Relaxed structures from a DFT study of the aqueous equilibrium [Bi(C2HO4)(H2O)6]²⁺ ⇌ [Bi(C2O4)(H2O)6]⁺ + H⁺; ligand, in any protonation state: oxalate

They can include metastable forms and fragments. Learned potentials proposed many of the starting structures.

A dissolved species (1 Bi, 2 C, 13 H and 10 O atoms, charge +2, singlet), relaxed in B3LYP-D4 in a continuum of water:
26
pbc="F F F"
Bi 0.417 -0.21 -0.129
O -0.43 1.317 1.488
C -1.674 1.507 1.662
O -2.224 2.255 2.471
C -2.602 0.685 0.722
O -2.15 -0.089 -0.11
O -3.884 0.871 0.876
O -0.311 1.295 -2.014
O 2.047 1.698 -0.354
O -0.436 -2.049 1.346
O 2.472 -1.351 -1.146
O -0.432 -1.972 -1.81
O 2.018 -0.554 1.774
H 2.335 -1.586 -2.079
H -1.403 -1.975 -1.833
H 2.914 -0.226 1.591
H 1.594 2.551 -0.472
H -1.203 -2.503 0.956
H 0.396 1.443 -2.665
H 3.25 -0.768 -1.141
H 0.23 -2.742 1.492
H -0.158 -1.767 -2.719
H 2.585 1.806 0.448
H 1.727 -0.079 2.571
H -4.027 1.53 1.592
H -1.051 0.914 -2.516

A dissolved species (1 Bi, 2 C, 15 H and 11 O atoms, charge +2, singlet), relaxed in B3LYP-D4 in a continuum of water:
29
pbc="F F F"
Bi 0.528 -0.483 -0.059
O -0.992 1.052 -1.071
C -2.255 1.051 -0.924
O -3.04 0.129 -1.176
C -2.855 2.356 -0.337
O -3.992 2.716 -0.542
O -1.981 3.003 0.428
O -1.276 -1.97 -1.016
O 1.569 -1.577 -2.076
O 1.965 1.226 -1.283
O -1.239 -0.765 1.694
O 2.671 -0.492 1.333
O 0.441 1.549 1.486
O 1.018 -2.866 0.71
H -2.389 3.803 0.815
H -2.031 -1.359 -1.209
H -0.999 -2.322 -1.878
H 2.35 -1.086 -2.382
H 1.883 -2.476 -1.881
H 2.739 1.485 -0.754
H 1.467 2.048 -1.428
H -1.531 -1.688 1.782
H -0.925 -0.502 2.576
H 3.346 -1.09 0.972
H 3.093 0.383 1.367
H 1.235 2.098 1.383
H -0.302 2.111 1.189
H 0.224 -3.423 0.638
H 1.279 -2.912 1.645

A dissolved species (1 Bi, 2 C, 11 H and 9 O atoms, charge +2, singlet), relaxed in B3LYP-D4 in a continuum of water:
23
pbc="F F F"
Bi -0.406 -0.766 0.022
O 2.591 2.271 0.939
C 1.654 1.58 0.558
O 1.434 0.348 0.82
C 0.589 2.245 -0.356
O -0.373 1.606 -0.77
O 0.771 3.496 -0.654
O -2.657 -0.395 -1.212
O -0.371 -1.884 2.272
O 1.322 -2.598 -0.154
O -1.613 0.629 1.668
O 0.607 -0.672 -2.261
H 1.594 3.821 -0.226
H -2.732 -0.954 -2.004
H -2.735 0.517 -1.539
H 0.045 -2.763 2.257
H 0.13 -1.376 2.934
H 2.009 -2.406 -0.816
H 1.803 -2.747 0.678
H -2.086 1.377 1.266
H -2.287 0.123 2.155
H 0.23 0.037 -2.809
H 0.482 -1.492 -2.77

A dissolved species (1 Bi, 2 C, 13 H and 10 O atoms, charge +2, singlet), relaxed in B3LYP-D4 in a continuum of water:
26
pbc="F F F"
Bi 0.017 -0.348 -0.296
O 1.524 1.048 0.909
C 1.126 1.916 1.748
O 1.805 2.689 2.423
C -0.417 1.995 1.931
O -1.178 1.27 1.304
O -0.847 2.879 2.789
O -2.515 -0.692 -0.553
O -0.546 1.76 -1.578
O 1.635 -0.037 -2.199
O 1.948 -1.843 0.301
O -0.225 -2.449 -1.747
O -0.551 -1.604 1.782
H -0.074 3.35 3.174
H -2.788 -0.725 -1.485
H -3.022 0.041 -0.164
H -1.377 2.157 -1.267
H -0.674 1.604 -2.529
H 2.395 -0.638 -2.118
H 2.015 0.858 -2.213
H 2.741 -1.328 0.528
H 2.21 -2.41 -0.444
H -0.593 -2.238 -2.622
H -0.852 -3.08 -1.356
H -0.246 -2.527 1.751
H -1.51 -1.648 1.934

A dissolved species with 12 outer waters (1 Bi, 2 C, 37 H and 22 O atoms, charge +2, singlet), relaxed in B3LYP-D4 in a continuum of water:
62
pbc="F F F"
Bi -0.397 -0.517 -0.099
O 0.927 1.231 0.761
C 0.549 2.237 1.426
O 1.292 3.134 1.853
C -0.987 2.296 1.7
O -1.681 1.358 1.314
O -1.503 3.309 2.316
O -2.868 -1.436 0.208
O -1.655 0.938 -1.685
O 1.084 -0.013 -1.99
O 1.682 -1.787 0.456
O -0.586 -2.492 -1.73
O -0.568 -1.22 2.34
H -0.865 4.064 2.611
H -3.49 -1.076 -0.443
H -3.181 -1.128 1.093
H -2.528 1.189 -1.283
H -1.141 1.793 -1.769
H 1.781 -0.709 -2.075
H 1.575 0.843 -1.888
H 2.315 -1.225 0.987
H 2.173 -1.991 -0.381
H -1.199 -2.125 -2.423
H -1.102 -3.166 -1.212
H -0.387 -2.187 2.359
H -1.498 -1.099 2.635
O -0.239 3.203 -1.677
H -0.381 3.825 -2.406
H 0.723 2.987 -1.701
O -1.91 -4.07 0.031
H -2.412 -3.251 0.229
H -1.172 -4.067 0.681
O 3.455 -0.28 1.799
H 3.602 0.61 1.401
H 4.332 -0.691 1.834
O 3.683 2.309 0.719
H 2.941 2.725 1.22
H 4.467 2.851 0.897
O 2.395 2.345 -1.718
H 2.978 2.62 -2.441
H 2.942 2.368 -0.894
O 2.863 -2.081 -1.961
H 3.815 -2.079 -2.138
H 2.468 -2.844 -2.457
O 0.275 -3.766 1.743
H 0.957 -3.232 1.272
H 0.753 -4.415 2.28
O -3.241 -0.584 2.759
H -3.21 0.387 2.749
H -3.904 -0.83 3.423
O -2.164 -1.137 -3.443
H -1.804 -1.022 -4.336
H -1.984 -0.288 -2.977
O 1.324 -3.999 -3.037
H 0.573 -3.5 -2.632
H 1.173 -3.954 -3.994
O -3.911 1.686 -0.35
H -4.617 1.025 -0.282
H -3.399 1.596 0.478
O 0.012 5.238 3.042
H 0.049 5.34 4.007
H 0.825 4.753 2.796

A dissolved species with 12 outer waters (1 Bi, 2 C, 39 H and 23 O atoms, charge +2, singlet), relaxed in B3LYP-D4 in a continuum of water:
65
pbc="F F F"
Bi 0.078 -0.518 0.144
O -1.129 1.491 -0.407
C -2.307 1.717 -0.798
O -3.146 0.893 -1.202
C -2.737 3.213 -0.766
O -3.875 3.557 -1.018
O -1.755 4.029 -0.446
O -1.501 -1.194 -1.539
O 1.396 -1.945 -1.443
O 1.39 0.947 -1.381
O -2.032 -0.809 1.622
O 2.512 -0.393 1.187
O 0.099 1.06 2.244
O 0.1 -2.964 1.074
H -2.047 5.007 -0.443
H -2.282 -0.586 -1.455
H -1.815 -2.137 -1.531
H 1.329 -1.584 -2.357
H 1.089 -2.88 -1.484
H 2.356 0.736 -1.292
H 1.282 1.902 -1.139
H -2.44 -1.682 1.403
H -1.656 -0.942 2.522
H 3.12 -0.467 0.418
H 2.591 0.55 1.452
H 0.86 1.686 2.162
H -0.737 1.58 2.261
H -0.808 -3.197 1.367
H 0.678 -2.893 1.882
O 1.351 -0.448 -3.754
H 1.195 0.279 -3.112
H 0.638 -0.401 -4.409
O 1.087 3.507 -0.535
H 1.429 4.256 -1.046
H 0.119 3.647 -0.465
O 2.353 2.392 1.647
H 2.812 3.02 2.225
H 1.999 2.913 0.888
O 0.41 -4.489 -1.118
H 0.911 -5.319 -1.125
H 0.397 -4.166 -0.184
O 1.752 -2.346 3.107
H 1.042 -1.868 3.59
H 2.162 -1.66 2.538
O -2.654 -3.396 1.147
H -2.664 -3.661 0.196
H -3.297 -3.957 1.604
O 3.952 0.065 -1.133
H 4.087 -0.386 -2.007
H 4.683 0.694 -1.039
O -0.479 -0.916 3.972
H -0.754 -0.672 4.868
H -0.16 -0.084 3.546
O -2.185 -3.804 -1.499
H -2.698 -4.207 -2.217
H -1.296 -4.235 -1.503
O -2.353 6.551 -0.397
H -2.435 6.927 -1.289
H -3.21 6.729 0.025
O 4.06 -1.05 -3.611
H 4.168 -2.013 -3.618
H 3.111 -0.898 -3.818
O -2.547 1.898 2.284
H -2.669 0.96 2.03
H -2.927 1.964 3.173
